Relaxed structures from a DFT study of an N vacancy near the interface of HfO2 on GaN(0001)

They can include metastable forms and reference structures, such as a clean host or a free molecule. Learned potentials proposed many of the starting structures, and made any amorphous part.

A periodic cell (Ga75H4Hf36N74O73, charge -2, net moment 1 μB), relaxed in HSE06:
262
Lattice="11.4785 0 0 -0.4415 11.47 0 0.3635 -0.1144 23.3649" pbc="T T T"
N 6.712 0.408 0.106
N 8.925 2.541 0.063
N 5.795 3.325 0.079
N 10.87 4.635 0.123
N 4.89 6.366 0.143
N 10.23 7.874 0.142
N 0.981 10.284 0.098
N 0.535 1.55 0.194
N 2.626 3.786 0.181
N 6.992 8.622 0.244
N 4.199 9.355 0.237
N 7.994 5.621 0.289
N 3.675 0.908 0.392
N 9.304 10.893 0.362
Ga 1.278 5.277 0.503
Ga 0.695 8.369 0.627
Ga 4.361 4.536 0.699
Ga 8.466 0.813 0.795
Ga 10.707 2.863 0.817
Ga 7.556 3.76 0.763
Ga 9.839 6.088 0.812
Ga 3.382 7.599 0.847
Ga 8.804 9.049 0.762
Ga 2.79 10.544 0.762
Ga 5.381 1.594 0.888
Ga 2.232 2.096 0.926
Ga 5.853 10.079 0.861
Ga 6.614 6.844 0.961
Ga -0.362 11.345 0.994
N 1.357 5.31 2.637
N 4.45 4.547 2.716
N 0.511 8.367 2.696
N 8.464 0.742 2.773
N 5.373 1.518 2.825
N 10.671 2.974 2.791
N 7.575 3.791 2.754
N 9.775 6.079 2.775
N 3.58 7.599 2.815
N 8.873 9.116 2.76
N 5.826 9.96 2.822
N 2.723 10.639 2.77
N 2.255 2.211 2.861
N 6.667 6.835 2.869
N -0.383 11.385 2.897
Ga 2.674 4.049 3.325
Ga 11.111 4.788 3.344
Ga 6.708 0.255 3.439
Ga 3.604 0.947 3.415
Ga 8.899 2.519 3.409
Ga 5.793 3.317 3.387
Ga 8.024 5.565 3.419
Ga 4.878 6.313 3.403
Ga 1.793 7.069 3.352
Ga 10.233 7.872 3.36
Ga 7.123 8.643 3.421
Ga 4.052 9.386 3.389
Ga 0.977 10.103 3.413
Ga 9.303 10.89 3.421
Ga 0.492 1.718 3.465
N 2.697 4.051 5.326
N 11.096 4.801 5.344
N 1.809 7.089 5.346
N 6.702 0.225 5.386
N 3.602 0.97 5.371
N 0.489 1.741 5.411
N 8.896 2.512 5.381
N 5.804 3.294 5.353
N 8.014 5.574 5.38
N 4.909 6.335 5.369
N 10.214 7.867 5.351
N 7.128 8.631 5.385
N 4.045 9.388 5.364
N 0.949 10.139 5.382
N 9.321 10.91 5.381
Ga 8.462 0.724 6.017
Ga 5.37 1.499 5.97
Ga 2.273 2.26 5.958
Ga 10.658 3.035 6.017
Ga 7.571 3.791 5.992
Ga 4.463 4.556 5.966
Ga 1.375 5.313 5.983
Ga 9.786 6.085 5.99
Ga 6.675 6.849 5.998
Ga 3.576 7.608 5.976
Ga 0.494 8.358 6.001
Ga 8.893 9.129 6.019
Ga 5.803 9.904 5.998
Ga 2.719 10.653 5.989
Ga 11.093 11.416 5.996
N 5.382 1.487 7.915
N 2.275 2.262 7.914
N 7.583 3.79 7.95
N 4.483 4.559 7.921
N 2.712 10.664 7.941
N 11.532 -0.029 7.954
N 8.465 0.715 7.973
N 10.665 3.041 8.001
N 1.376 5.321 7.964
N 9.775 6.089 7.967
N 6.675 6.861 7.968
N 3.575 7.615 7.95
N 0.483 8.37 7.97
N 8.893 9.145 7.984
N 5.799 9.904 7.952
Ga 3.611 0.991 8.524
Ga 5.804 3.269 8.53
Ga 2.723 4.038 8.534
Ga 6.689 0.208 8.587
Ga 0.529 1.743 8.582
Ga 8.889 2.497 8.583
Ga 11.092 4.838 8.635
Ga 8.004 5.585 8.584
Ga 4.9 6.344 8.579
Ga 1.817 7.109 8.595
Ga 10.195 7.867 8.641
Ga 7.123 8.652 8.624
Ga 4.039 9.398 8.587
Ga 0.937 10.169 8.559
Ga 9.35 10.92 8.642
N 3.633 1.002 10.447
N 6.698 0.201 10.534
N 5.815 3.255 10.458
N 2.76 4.031 10.472
N 7.98 5.582 10.54
N 4.875 6.352 10.548
N 4.027 9.413 10.543
N 0.931 10.191 10.495
N 0.56 1.762 10.557
N 8.887 2.479 10.554
N 1.795 7.113 10.579
N 10.184 7.87 10.605
N 7.112 8.677 10.576
N 9.371 10.936 10.609
N 11.1 4.854 10.652
Ga 5.384 1.489 11.149
Ga 2.364 2.261 11.12
Ga 10.668 3.023 11.072
Ga 7.548 3.778 11.07
Ga 4.521 4.527 11.113
Ga 1.468 5.276 11.131
Ga 6.662 6.894 11.13
Ga 0.466 8.444 11.121
Ga 2.703 10.714 11.084
Ga 8.436 0.671 11.189
Ga 3.562 7.652 11.187
Ga 11.578 -0.022 11.255
Ga 9.696 6.117 11.325
Ga 8.874 9.155 11.334
Ga 5.769 9.938 11.266
O 5.333 1.297 12.944
O 10.59 2.794 12.918
O 7.539 3.692 12.941
O 4.807 4.25 12.934
O 2.068 5.276 12.934
H 8.851 9.239 12.887
O 2.503 11.024 12.864
O 2.498 2.385 13.006
O 6.423 6.924 12.969
O 0.627 8.625 12.99
O 0.331 0.093 13.115
O 8.298 0.63 13.114
O 9.266 6.232 13.107
O 3.395 7.875 13.061
O 5.648 9.927 13.122
Hf 1.532 7.045 13.892
Hf 0.692 1.949 13.993
Hf 8.831 2.479 13.952
Hf 6.449 5.132 14.077
Hf 3.901 0.852 14.168
Hf 5.156 8.079 14.165
Hf 3.364 4.364 14.347
Hf 1.232 10.207 14.349
O 4.719 6.074 14.593
O 11.448 6.004 14.708
Hf 6.896 11.112 14.677
O 6.833 9.03 14.994
O 1.856 0.808 15.136
O 9.032 4.098 15.104
Hf 9.443 6.186 15.057
O 1.509 3.445 15.173
O 3.083 10.493 15.17
O 10.472 1.822 15.352
O 2.429 5.91 15.414
O 5.567 0.433 15.528
O 7.758 1.723 15.546
O 3.962 2.56 15.456
O 1.509 8.3 15.451
O 7.441 6.286 15.566
O 6.013 4.105 15.733
O -0.144 10.148 15.818
O 8.557 10.749 15.88
O 4.324 8.44 16.077
O 9.676 7.942 16.264
Hf 0.714 4.956 16.36
Hf 10.754 0.197 16.69
Hf 5.977 2.273 16.713
Hf 7.841 8.899 16.692
O 10.036 5.259 16.924
Hf 2.998 7.202 16.939
Hf 4.203 10.443 16.86
Hf 9.377 3.155 16.978
Hf 2.514 2.263 17.075
O 6.24 10.236 17.135
Hf 0.011 8.608 17.243
O 4.598 5.84 17.265
O 2.403 4.377 17.422
Hf 6.582 5.491 17.419
O 11.461 3.467 17.485
O 0.767 6.637 17.482
O 0.888 1.13 17.575
O 7.512 3.523 17.59
O 3.612 0.6 17.663
O 2.042 8.976 17.843
O 6.863 7.533 17.873
O 9.819 1.44 18.048
O 4.466 2.95 18.103
O 10.582 10.23 18.209
O 6.119 0.975 18.344
O 8.139 9.61 18.709
O 4.409 9.888 18.839
Hf 3.703 4.876 18.919
Hf 10.354 5.744 18.906
O 8.411 5.901 18.89
O 3.198 6.911 18.959
O 10.545 7.739 19.108
Hf 11.602 2.275 19.188
Hf 6.335 10.637 19.207
O 2.263 2.555 19.263
O 5.806 5.004 19.279
Hf 4.332 1.317 19.586
O 10.133 3.754 19.552
Hf 7.773 7.665 19.75
Hf 2.866 8.915 19.714
Hf 9.618 10.514 19.973
O 1.84 5.068 20.324
O 11.354 0.632 20.353
O 2.276 10.668 20.401
O 8.338 0.199 20.462
O 6.336 8.961 20.487
O 5.695 0.16 20.74
O 5.601 2.587 20.651
O 1.306 7.872 20.771
O 9.023 8.72 20.969
O 4.044 4.712 21.125
O 10.239 5.887 21.069
O 0.327 3.001 21.227
Hf 6.16 4.502 21.166
O 6.896 6.514 21.23
O 3.921 7.923 21.225
O 7.97 3.462 21.275
O 11.105 9.919 21.291
O 2.988 1.507 21.359
Hf 10.852 7.882 21.37
Hf 7.088 1.417 21.535
Hf 2.302 3.399 21.504
Hf 1.437 -0.026 21.641
Hf 2.518 6.498 21.605
Hf 10.037 3.915 21.659
Hf 5.701 8.039 22.153
H 3.986 0.919 22.742
H 8.247 5.745 22.666
H 9.787 10.765 22.72

A periodic cell (Ga75H4Hf36N74O73, charge -3), relaxed in HSE06:
262
Lattice="11.4785 0 0 -0.4415 11.47 0 0.3635 -0.1144 23.3649" pbc="T T T"
N 6.71 0.379 0.123
N 8.913 2.505 0.072
N 5.801 3.285 0.07
N 10.86 4.628 0.127
N 4.929 6.312 0.106
N 0.969 10.296 0.097
N 0.528 1.552 0.196
N 2.626 3.796 0.214
N 10.086 7.875 0.183
N 4.181 9.332 0.235
N 7.983 5.586 0.3
N 6.937 8.605 0.25
N 3.663 0.889 0.392
N 9.287 10.88 0.379
Ga 0.616 8.305 0.478
Ga 1.281 5.291 0.587
Ga 4.38 4.511 0.688
Ga 8.456 0.79 0.819
Ga 10.693 2.853 0.809
Ga 7.556 3.732 0.76
Ga 9.816 6.081 0.817
Ga 3.381 7.531 0.831
Ga 8.732 9.049 0.774
Ga 2.771 10.512 0.751
Ga 5.375 1.563 0.882
Ga 2.228 2.087 0.925
Ga 5.817 10.061 0.862
Ga 6.609 6.819 0.954
Ga -0.374 11.334 0.986
N 0.506 8.335 2.647
N 4.45 4.525 2.718
N 1.347 5.277 2.682
N 8.453 0.724 2.794
N 5.363 1.496 2.828
N 10.662 2.955 2.794
N 7.568 3.77 2.76
N 9.765 6.054 2.786
N 3.581 7.572 2.814
N 8.85 9.106 2.779
N 5.813 9.94 2.832
N 2.715 10.616 2.769
N 2.25 2.19 2.865
N 6.66 6.815 2.87
N -0.394 11.366 2.896
Ga 2.676 4.024 3.332
Ga 1.785 7.056 3.334
Ga 10.229 7.857 3.331
Ga 6.696 0.233 3.443
Ga 3.595 0.921 3.41
Ga 8.891 2.501 3.413
Ga 5.788 3.294 3.387
Ga 11.096 4.765 3.358
Ga 8.014 5.546 3.419
Ga 4.874 6.291 3.405
Ga 7.107 8.623 3.428
Ga 4.041 9.36 3.381
Ga 0.964 10.068 3.381
Ga 9.294 10.873 3.426
Ga 0.484 1.697 3.461
N 2.696 4.031 5.335
N 1.802 7.074 5.341
N 10.209 7.851 5.342
N 6.694 0.207 5.394
N 3.595 0.951 5.373
N 0.483 1.724 5.412
N 8.89 2.496 5.389
N 5.799 3.274 5.358
N 11.088 4.782 5.357
N 8.006 5.557 5.386
N 4.904 6.316 5.375
N 7.119 8.613 5.395
N 4.037 9.369 5.364
N 0.94 10.118 5.367
N 9.315 10.895 5.389
Ga 8.456 0.707 6.019
Ga 5.362 1.48 5.971
Ga 2.267 2.241 5.957
Ga 10.653 3.016 6.022
Ga 7.566 3.774 5.995
Ga 4.46 4.537 5.97
Ga 1.371 5.298 5.978
Ga 9.78 6.072 5.986
Ga 6.668 6.831 6.002
Ga 3.568 7.59 5.971
Ga 0.487 8.341 5.993
Ga 8.889 9.111 6.013
Ga 5.793 9.887 5.999
Ga 2.707 10.633 5.98
Ga 11.089 11.396 5.99
N 5.377 1.473 7.919
N 2.27 2.247 7.915
N 4.479 4.545 7.926
N 3.57 7.601 7.95
N 2.705 10.649 7.937
N 8.459 0.701 7.978
N 10.66 3.026 8.007
N 7.579 3.776 7.954
N 1.373 5.307 7.964
N 9.771 6.076 7.968
N 6.671 6.846 7.973
N 0.479 8.356 7.968
N 8.889 9.131 7.984
N 5.793 9.891 7.956
N 11.087 11.427 7.953
Ga 3.605 0.975 8.522
Ga 5.8 3.256 8.534
Ga 2.719 4.024 8.535
Ga 6.684 0.195 8.591
Ga 0.524 1.729 8.584
Ga 8.884 2.482 8.589
Ga 11.09 4.825 8.634
Ga 8.002 5.57 8.586
Ga 4.895 6.331 8.581
Ga 1.812 7.096 8.594
Ga 10.192 7.854 8.64
Ga 7.119 8.64 8.622
Ga 4.032 9.384 8.586
Ga 0.933 10.156 8.56
Ga 9.345 10.907 8.644
N 3.628 0.989 10.445
N 6.695 0.192 10.54
N 5.813 3.245 10.462
N 2.758 4.02 10.474
N 7.981 5.57 10.543
N 4.873 6.342 10.549
N 4.022 9.403 10.541
N 0.928 10.182 10.497
N 0.556 1.752 10.556
N 8.883 2.467 10.558
N 1.793 7.103 10.58
N 10.183 7.859 10.604
N 7.11 8.668 10.573
N 9.367 10.927 10.612
N 11.1 4.843 10.652
Ga 5.377 1.48 11.149
Ga 2.36 2.249 11.123
Ga 10.665 3.012 11.074
Ga 7.545 3.766 11.078
Ga 4.518 4.517 11.12
Ga 1.469 5.266 11.137
Ga 6.662 6.883 11.125
Ga 0.464 8.435 11.123
Ga 2.7 10.703 11.091
Ga 8.432 0.661 11.207
Ga 3.561 7.644 11.191
Ga 11.575 -0.029 11.261
Ga 9.698 6.106 11.328
Ga 8.872 9.144 11.333
Ga 5.764 9.928 11.266
O 5.311 1.306 12.941
O 10.587 2.792 12.918
O 7.545 3.687 12.947
O 4.81 4.251 12.937
O 2.076 5.274 12.936
H 8.857 9.221 12.885
O 2.511 11.015 12.871
O 2.499 2.376 13.005
O 6.439 6.924 12.962
O 0.627 8.622 12.989
O 0.333 0.1 13.113
O 8.293 0.627 13.131
O 9.284 6.217 13.111
O 3.404 7.872 13.061
O 5.636 9.915 13.118
Hf 1.539 7.046 13.889
Hf 0.694 1.965 14.003
Hf 8.836 2.475 13.971
Hf 6.46 5.134 14.082
Hf 3.891 0.868 14.178
Hf 5.188 8.096 14.152
Hf 3.38 4.375 14.365
Hf 1.237 10.209 14.355
O 4.727 6.085 14.589
O 11.462 6.007 14.724
Hf 6.919 11.123 14.733
O 6.88 9.031 14.978
O 1.833 0.801 15.131
O 9.028 4.095 15.116
Hf 9.459 6.174 15.065
O 1.524 3.467 15.171
O 3.077 10.518 15.194
O 10.481 1.827 15.352
O 2.435 5.922 15.422
O 1.533 8.297 15.443
O 5.564 0.464 15.522
O 3.952 2.576 15.476
O 7.769 1.715 15.564
O 7.455 6.29 15.559
O 6.023 4.101 15.718
O -0.146 10.131 15.814
O 8.59 10.758 15.889
O 4.371 8.479 16.055
O 9.691 7.933 16.257
Hf 0.735 4.97 16.388
Hf 10.798 0.211 16.699
Hf 5.973 2.293 16.726
Hf 7.868 8.904 16.693
O 10.056 5.231 16.929
Hf 3.071 7.229 16.898
Hf 4.219 10.496 16.87
Hf 9.395 3.162 17.006
Hf 2.509 2.306 17.128
O 6.269 10.258 17.095
O 4.643 5.855 17.241
Hf 0.011 8.622 17.26
O 11.526 3.419 17.436
Hf 6.612 5.514 17.433
O 2.425 4.44 17.458
O 0.921 1.103 17.597
O 7.517 3.527 17.594
O 0.679 6.636 17.562
O 3.626 0.642 17.689
O 2.047 8.989 17.808
O 6.903 7.556 17.877
O 9.836 1.442 18.049
O 4.49 2.985 18.132
O 10.613 10.244 18.211
O 6.123 0.948 18.312
O 8.157 9.637 18.71
O 4.431 9.879 18.815
Hf 10.362 5.809 18.895
O 8.411 5.895 18.878
O 3.246 6.954 18.889
Hf 3.728 4.941 18.972
O 10.369 7.805 19.117
Hf 11.618 2.286 19.197
O 2.231 2.612 19.25
Hf 6.348 10.628 19.209
O 5.826 5.076 19.287
O 10.171 3.794 19.496
Hf 4.396 1.363 19.61
Hf 2.864 8.91 19.684
Hf 7.852 7.685 19.759
Hf 9.644 10.513 19.985
O 11.376 0.644 20.361
O 2.307 10.659 20.427
O 8.377 0.201 20.461
O 1.966 5.182 20.481
O 6.344 8.938 20.47
O 5.798 2.556 20.564
O 1.244 7.889 20.591
O 5.737 0.158 20.742
O 9.014 8.782 21.039
O 4.162 4.437 21.063
O 10.282 5.914 21.054
O 0.348 3.04 21.202
Hf 6.214 4.495 21.154
O 6.95 6.521 21.228
O 3.877 7.921 21.228
O 3.04 1.549 21.334
O 8.046 3.481 21.293
O 11.131 9.942 21.308
Hf 10.867 7.916 21.439
Hf 2.348 3.455 21.539
Hf 1.467 -0.014 21.644
Hf 7.166 1.411 21.551
Hf 10.079 3.953 21.645
Hf 2.352 6.711 21.799
Hf 5.693 8.01 22.134
H 3.986 0.904 22.742
H 8.237 5.717 22.68
H 9.758 10.749 22.736

A periodic cell (Ga75H4Hf36N74O73, charge -4, net moment 1 μB), relaxed in HSE06:
262
Lattice="11.4785 0 0 -0.4415 11.47 0 0.3635 -0.1144 23.3649" pbc="T T T"
N 6.704 0.372 0.121
N 8.908 2.498 0.074
N 5.797 3.275 0.063
N 10.856 4.625 0.132
N 4.926 6.304 0.097
N 0.96 10.293 0.099
N 0.522 1.549 0.198
N 2.621 3.792 0.205
N 10.076 7.869 0.183
N 4.175 9.328 0.226
N 7.976 5.58 0.301
N 6.928 8.598 0.251
N 3.657 0.884 0.388
N 9.281 10.875 0.376
Ga 0.604 8.303 0.476
Ga 1.275 5.286 0.584
Ga 4.377 4.505 0.678
Ga 2.765 10.508 0.747
Ga 8.449 0.784 0.818
Ga 10.687 2.849 0.81
Ga 7.55 3.726 0.757
Ga 9.808 6.076 0.817
Ga 3.378 7.527 0.822
Ga 8.723 9.044 0.771
Ga 5.37 1.556 0.879
Ga 2.223 2.085 0.921
Ga 5.809 10.056 0.858
Ga 6.601 6.813 0.953
Ga -0.381 11.331 0.986
N 0.5 8.332 2.642
N 4.444 4.522 2.71
N 1.342 5.274 2.677
N 8.446 0.721 2.793
N 5.356 1.494 2.826
N 10.655 2.951 2.794
N 7.56 3.767 2.757
N 9.758 6.051 2.784
N 3.577 7.57 2.808
N 8.843 9.103 2.775
N 5.807 9.938 2.829
N 2.709 10.614 2.765
N 2.244 2.188 2.86
N 6.653 6.812 2.868
N 11.078 11.364 2.894
Ga 2.671 4.022 3.332
Ga 1.78 7.053 3.332
Ga 10.223 7.855 3.329
Ga 6.688 0.232 3.443
Ga 3.587 0.92 3.413
Ga 8.883 2.499 3.413
Ga 5.78 3.293 3.389
Ga 11.091 4.763 3.358
Ga 8.007 5.543 3.42
Ga 4.868 6.287 3.404
Ga 7.1 8.62 3.428
Ga 4.035 9.357 3.379
Ga 0.958 10.065 3.379
Ga 9.288 10.869 3.427
Ga 0.48 1.695 3.462
N 2.689 4.031 5.328
N 11.082 4.781 5.349
N 1.798 7.073 5.334
N 10.204 7.85 5.335
N 6.687 0.209 5.391
N 3.586 0.954 5.375
N 0.481 1.722 5.41
N 8.88 2.496 5.385
N 5.788 3.278 5.358
N 7.999 5.555 5.383
N 4.898 6.311 5.371
N 7.113 8.611 5.392
N 4.031 9.371 5.358
N 0.936 10.116 5.361
N 9.31 10.893 5.386
Ga 8.451 0.707 6.019
Ga 5.354 1.484 5.975
Ga 2.261 2.249 5.972
Ga 10.646 3.014 6.018
Ga 7.555 3.775 6.002
Ga 4.445 4.537 5.983
Ga 1.365 5.297 5.982
Ga 9.774 6.072 5.987
Ga 6.661 6.828 6.005
Ga 3.565 7.59 5.969
Ga 0.481 8.339 5.995
Ga 8.886 9.108 6.016
Ga 5.787 9.888 5.997
Ga 2.699 10.633 5.982
Ga 11.086 11.393 5.992
N 5.368 1.481 7.919
N 2.264 2.264 7.929
N 4.455 4.549 7.936
N 3.576 7.606 7.935
N 5.791 9.897 7.948
N 2.697 10.651 7.935
N 11.086 11.422 7.949
N 8.457 0.7 7.972
N 10.653 3.021 7.988
N 7.563 3.778 7.96
N 1.362 5.311 7.954
N 9.766 6.079 7.958
N 6.666 6.846 7.973
N 0.473 8.354 7.961
N 8.89 9.129 7.982
Ga 3.595 0.979 8.525
Ga 6.678 0.203 8.585
Ga 0.515 1.726 8.582
Ga 8.88 2.485 8.583
Ga 5.777 3.268 8.552
Ga 2.693 4.048 8.594
Ga 11.083 4.823 8.64
Ga 8.004 5.575 8.595
Ga 4.887 6.331 8.592
Ga 1.816 7.095 8.593
Ga 7.117 8.644 8.616
Ga 4.029 9.387 8.583
Ga 0.925 10.146 8.574
Ga 9.345 10.905 8.644
Ga 10.193 7.847 8.655
N 3.616 0.993 10.443
N 6.691 0.211 10.528
N 0.543 1.739 10.545
N 8.874 2.465 10.546
N 5.777 3.269 10.478
N 2.704 4.067 10.538
N 7.985 5.579 10.546
N 1.832 7.13 10.542
N 4.035 9.423 10.534
N 0.919 10.167 10.506
N 11.063 4.822 10.621
N 4.876 6.348 10.553
N 10.182 7.853 10.618
N 7.112 8.681 10.562
N 9.367 10.927 10.61
Ga 5.364 1.493 11.146
Ga 2.341 2.264 11.109
Ga 10.661 3.007 11.065
Ga 7.533 3.771 11.054
Ga 6.665 6.892 11.106
Ga 2.689 10.702 11.088
Ga 8.431 0.667 11.186
Ga 4.475 4.546 11.199
Ga 3.574 7.659 11.183
Ga 0.479 8.395 11.162
Ga 11.58 -0.036 11.276
Ga 1.397 5.351 11.313
Ga 8.876 9.144 11.327
Ga 5.772 9.947 11.251
Ga 9.723 6.093 11.373
O 5.319 1.309 12.938
O 10.622 2.792 12.919
O 7.592 3.675 12.914
O 6.447 6.964 12.942
H 8.852 9.223 12.881
O 2.54 10.958 12.88
O 2.499 2.246 12.976
O 4.941 4.311 12.992
O 2.417 5.237 13.048
O 0.674 8.642 13.009
O 0.344 0.099 13.128
O 8.314 0.636 13.11
O 9.164 6.171 13.15
O 3.43 7.9 13.055
O 5.689 9.967 13.107
Hf 1.561 6.95 13.823
Hf 8.867 2.474 13.95
Hf 0.751 1.979 14.005
Hf 6.624 5.191 14.038
Hf 5.188 8.136 14.142
Hf 3.882 0.851 14.151
Hf 1.249 10.166 14.357
Hf 3.656 4.477 14.566
O 0 5.934 14.723
O 4.852 6.187 14.651
Hf 6.926 11.128 14.685
O 6.887 9.042 14.975
O 8.956 4.111 15.092
Hf 9.499 6.174 15.091
O 1.834 0.797 15.161
O 1.604 3.442 15.212
O 3.083 10.52 15.215
O 10.471 1.861 15.368
O 1.493 8.262 15.449
O 5.589 0.444 15.499
O 7.768 1.728 15.542
O 3.998 2.511 15.519
O 2.461 5.949 15.473
O 5.919 4.121 15.607
O 7.495 6.303 15.607
O 11.32 10.134 15.802
O 8.588 10.763 15.879
O 4.384 8.52 16.066
O 9.697 7.934 16.26
Hf 0.766 4.949 16.391
Hf 10.791 0.213 16.685
Hf 5.957 2.3 16.673
Hf 7.861 8.915 16.692
O 10.044 5.193 16.92
Hf 3.067 7.297 16.881
Hf 4.243 10.535 16.878
Hf 9.378 3.15 16.97
Hf 2.491 2.282 17.101
O 6.283 10.24 17.124
O 4.619 5.843 17.224
Hf 0.011 8.623 17.223
O 11.52 3.413 17.439
Hf 6.596 5.541 17.42
O 7.475 3.555 17.519
O 2.434 4.406 17.469
O 0.902 1.092 17.606
O 0.612 6.613 17.593
O 3.595 0.628 17.711
O 2.018 8.988 17.817
O 6.897 7.566 17.891
O 9.817 1.445 18.04
O 4.499 2.99 18.126
O 10.607 10.232 18.198
O 6.079 0.921 18.261
O 8.161 9.636 18.718
O 4.424 9.866 18.817
Hf 10.36 5.799 18.883
O 8.401 5.881 18.86
O 3.238 6.962 18.871
Hf 3.723 4.952 18.961
Hf 11.614 2.284 19.192
O 10.285 7.792 19.16
Hf 6.342 10.618 19.214
O 2.229 2.593 19.252
O 5.819 5.102 19.279
O 10.172 3.795 19.507
Hf 4.394 1.392 19.58
Hf 7.885 7.683 19.749
Hf 2.857 8.904 19.683
Hf 9.644 10.51 19.979
O 11.368 0.643 20.361
O 8.376 0.207 20.454
O 5.835 2.564 20.524
O 1.977 5.182 20.479
O 6.35 8.934 20.468
O 2.297 10.634 20.451
O 1.227 7.876 20.586
O 5.737 0.174 20.729
O 4.171 4.408 21.047
Hf 6.219 4.498 21.133
O 10.28 5.907 21.058
O 8.999 8.808 21.071
O 0.354 3.037 21.204
O 6.966 6.521 21.225
O 3.873 7.906 21.224
O 3.047 1.54 21.331
O 8.052 3.488 21.298
O 11.134 9.938 21.3
Hf 10.847 7.915 21.433
Hf 7.168 1.414 21.544
Hf 2.353 3.445 21.525
Hf 1.46 -0.015 21.643
Hf 10.082 3.953 21.643
Hf 2.338 6.712 21.801
Hf 5.699 8.002 22.121
H 3.98 0.9 22.737
H 8.23 5.709 22.68
H 9.749 10.743 22.733
